{"compound": "C2 Zr3", "space_group": "R-3m", "method": "OFR2", "ΔH_f [eV/atom]": -0.9}